DFT results

r²SCAN run on Rb2Mg2HF5 (space group P4/mmm) finished: ΔHf = -3.0 eV atom⁻¹
r²SCAN+U run on Rb2Co[B6O7(OH)6]2·4H2O (space group P-1) finished: modulus of the cobalt nuclear quadrupole coupling e²Qq/h = 107 MHz, highest pure quadrupole resonance frequency of cobalt = 21.3 MHz
r²SCAN + spin-orbit coupling run on MgZr4(PO4)6 (space group Pc, no. 7) finished: valence-band spin splitting = 0.00 meV, conduction-band spin splitting = 9 meV, spin-splitting coefficient α for conduction electrons = 0.06 eV Å
r²SCAN run on Nd3Ni6Si2 (space group Im-3m, no. 229) finished: unscreened intraband plasma energy = 1.47 eV, energy of the lowest-lying plasmon = 14.77 eV, plasmonic quality factor −ε1/ε2 at 633 nm = 0.53, αs (opaque sample) = 39 %, visible light transmittance of a 10 nm film = 26 %, average interband dielectric loss factor ε″ over the 800–2500 nm band = 45
r²SCAN run on LaCrC2 (space group Amm2, no. 38) finished: ΔHf = -0.2 eV atom⁻¹
r²SCAN run on Cu4Au11Zn9 (space group Cmmm, no. 65) finished: nearest-neighbour Cu–Zn distance = 2.51 Å, nearest-neighbour Au–Zn distance = 2.65 Å, nearest-neighbour Cu–Au distance = 2.65 Å
r²SCAN shifted to the HSE06 gap run on Dy2GeO5 (space group C2/c, no. 15) finished: nb(589 nm) = 1.83, refractive index (589 nm, nearly ⊥ ab plane) = 1.85, refractive index at 589 nm in a direction 4° from the a axis = 1.86
r²SCAN run on Pd3Pt4Al2 (space group C2/m) finished: calculated Eg = 0.0 eV
r²SCAN shifted to the HSE06 gap run on TlY(BO3)2 (space group R-3, no. 148) finished: long-wavelength refractive index = 1.87, ion-clamped dielectric constant = 3.51, refractive index n (λ = 589 nm) = 1.91, double refraction at long wavelengths = 0.094, optical anisotropy Δn (589 nm) = 0.104, Abbe value = 32
r²SCAN+rVV10 run on C10H6N2O4 (space group C2/c, no. 15) finished: me* along [101] = 2.2 m_0, effective electron mass at 17° to the [10−1] direction = 8.0 m_0, effective electron mass in the b direction = 38 m_0
r²SCAN+U shifted to the HSE06 gap run on CsMn(HSO4)(SO4)·2H2O (space group P1, no. 1) finished: long-wavelength refractive index = 1.55, ion-clamped dielectric constant = 2.41, refractive index n (λ = 589 nm) = 1.56, double refraction at long wavelengths = 0.025, optical anisotropy Δn (589 nm) = 0.026, Abbe value = 77
r²SCAN+rVV10 run on Cs2Sn2Se3 (space group P-1, no. 2) finished: effective electron mass at 19° to the ab-plane normal = 0.38 m_0, me* at 21° from b = 0.85 m_0, CB effective mass me* at 14° from the a* direction = 1.3 m_0
r²SCAN+rVV10 run on C9H12N4O (space group P2_1, no. 4) finished: modulus of rigidity = 6.2 GPa, Young's modulus (Y) = 16.0 GPa, Poisson's ratio = 0.30, calculated density = 1.40 g cm⁻³, bulk modulus = 12.6 GPa, elastic anisotropy (universal index) = 0.91
r²SCAN run on Ba2CmF8 (space group C2/m, no. 12) finished: electron band mass = 7.30 m_0
r²SCAN run on Fe12GaSi3 (space group R-3m, no. 166) finished: Fe 3d partial density of states at the Fermi level per eV per Fe atom = 0.79, Ga 4s partial density of states at the Fermi level per eV per Ga atom = 0.035, Ga 4p partial density of states at the Fermi level per eV per Ga atom = 0.23, Si 3p partial density of states at the Fermi level per eV per Si atom = 0.22
r²SCAN+rVV10 run on C12H12N4 (space group C2/c, no. 15) finished: average QTAIM charge of C = 0.12 e, average QTAIM charge of H = 0.19 e, average QTAIM charge of N = -0.91 e